r2SCAN meta-GGA predicts that H bound to the Ta vacancy in N5 Ta4 (space group I4/m) (remark: not checked against measurements) has a base-10 logarithm of the number of vacancies per host atom needed to bind half of the hydrogen atoms at 100 °C of -16.2, a base-10 logarithm of the number of vacancies per host atom needed to bind half of the hydrogen atoms at 400 °C of -9.2 and a base-10 logarithm of the number of vacancies per host atom needed to bind half of the hydrogen atoms at 800 °C of -6.0.

r2SCAN+rVV10 on rescaled r2SCAN geometries predicts that H trapped at a vacancy of Mo in MoSi2 (space group I4/mmm) (remark: not checked against measurements) has a base-10 logarithm of the number of vacancies per host atom needed to bind half of the hydrogen atoms at 100 °C of -9.8, a base-10 logarithm of the number of vacancies per host atom needed to bind half of the hydrogen atoms at 400 °C of -5.7 and a base-10 logarithm of the number of vacancies per host atom needed to bind half of the hydrogen atoms at 800 °C of -3.8.